Calculated properties

- Cd3Te2S (space group P3m1): r2SCAN phonon thermal conductivity κph in the direction where it is highest, from the Boltzmann equation with r2SCAN at 300 K 3.59 W m⁻¹ K⁻¹, isotopically pure average lattice thermal conductivity at 300 K (r2SCAN, BTE) 3.59 W m⁻¹ K⁻¹, four-phonon scattering fraction for heat-carrying modes at 300 K from the Boltzmann transport equation with r2SCAN 27.3 %, κ-weighted median phonon MFP (r2SCAN, BTE, 300 K) 110.1 nm, phononic thermal conductivity κph parallel to the crystallographic a axis at 300 K from the BTE at the r2SCAN level 3.59 W m⁻¹ K⁻¹, lattice thermal cond. κ_latt ∥ b (T = 300 K, r2SCAN, Boltzmann eq.) 3.59 W m⁻¹ K⁻¹
- CuIn₃Sb₂Te₂ (space group P4̄m2): r²SCAN+rVV10 phonon thermal conductivity κph in the direction where it is highest, from the Boltzmann equation with r2SCAN at 300 K 7.55 W m⁻¹ K⁻¹
- ZnBeTe₂ (zinc beryllium telluride) (space group I4̄2d), temperature: 300: r2SCAN phonon thermal conductivity κph in the direction where it is highest, from the Boltzmann equation with r2SCAN at 300 K 16.26 W m⁻¹ K⁻¹, isotopically pure average lattice thermal conductivity at 300 K (r2SCAN, BTE) 16.85 W m⁻¹ K⁻¹, four-phonon contribution to the total scattering rate of heat-carrying phonons at 300 K (r2SCAN) 9.4 %, κ-weighted median phonon MFP (r2SCAN, BTE, 300 K) 181.7 nm, phononic thermal conductivity κph parallel to the crystallographic a axis at 300 K from the BTE at the r2SCAN level 16.26 W m⁻¹ K⁻¹, lattice thermal cond. κ_latt ∥ b (T = 300 K, r2SCAN, Boltzmann eq.) 16.26 W m⁻¹ K⁻¹
- CuZn2InS4 (space group I-4), temperature: 300: r2SCAN phonon thermal conductivity κph in the direction where it is highest, from the Boltzmann equation with r2SCAN at 300 K 12.68 W m⁻¹ K⁻¹, isotopically pure average lattice thermal conductivity at 300 K (r2SCAN, BTE) 12.70 W m⁻¹ K⁻¹, four-phonon scattering fraction for heat-carrying modes at 300 K from the Boltzmann transport equation with r2SCAN 15.8 %, κ-weighted median phonon MFP (r2SCAN, BTE, 300 K) 211.0 nm, phononic thermal conductivity κph parallel to the crystallographic a axis at 300 K from the BTE at the r2SCAN level 12.68 W m⁻¹ K⁻¹, lattice thermal cond. κ_latt ∥ b (T = 300 K, r2SCAN, Boltzmann eq.) 12.68 W m⁻¹ K⁻¹
- antiperovskite Li3OBr (space group Pm-3m), temperature: 300: r2SCAN phonon thermal conductivity κph in the direction where it is highest, from the Boltzmann equation with r2SCAN at 300 K 5.10 W m⁻¹ K⁻¹, isotopically pure average lattice thermal conductivity at 300 K (r2SCAN, BTE) 5.20 W m⁻¹ K⁻¹, four-phonon scattering fraction for heat-carrying modes at 300 K from the Boltzmann transport equation with r2SCAN 15.4 %, κ-weighted median phonon MFP (r2SCAN, BTE, 300 K) 18.7 nm, phononic thermal conductivity κph parallel to the crystallographic a axis at 300 K from the BTE at the r2SCAN level 5.10 W m⁻¹ K⁻¹, lattice thermal cond. κ_latt ∥ b (T = 300 K, r2SCAN, Boltzmann eq.) 5.10 W m⁻¹ K⁻¹
- Ag₂CdGeTe₄ (space group I4̄): r²SCAN+rVV10 phonon thermal conductivity κph in the direction where it is highest, from the Boltzmann equation with r2SCAN at 300 K 0.84 W m⁻¹ K⁻¹
- LiSrSbS₃ (space group P2₁/c): r2SCAN phonon thermal conductivity κph in the direction where it is highest, from the Boltzmann equation with r2SCAN at 300 K 1.59 W m⁻¹ K⁻¹
- Cs₄P₂Se₉ (space group C2/c): r²SCAN+rVV10 phonon thermal conductivity κph in the direction where it is highest, from the Boltzmann equation with r2SCAN at 300 K 0.40 W m⁻¹ K⁻¹
- ScAsO₃ (space group R3m): r2SCAN phonon thermal conductivity κph in the direction where it is highest, from the Boltzmann equation with r2SCAN at 300 K 13.51 W m⁻¹ K⁻¹
- Ag₂BeSnSe₄ (silver beryllium tin selenide) (space group I4̄2m): r²SCAN+rVV10 phonon thermal conductivity κph in the direction where it is highest, from the Boltzmann equation with r2SCAN at 300 K 1.05 W m⁻¹ K⁻¹
- lithium metagermanate (Li₂GeO₃) (space group Cmc2₁): r2SCAN phonon thermal conductivity κph in the direction where it is highest, from the Boltzmann equation with r2SCAN at 300 K 17.14 W m⁻¹ K⁻¹
- Ba₅Sb₄ (barium antimonide) (space group Cmce): r2SCAN phonon thermal conductivity κph in the direction where it is highest, from the Boltzmann equation with r2SCAN at 300 K 0.95 W m⁻¹ K⁻¹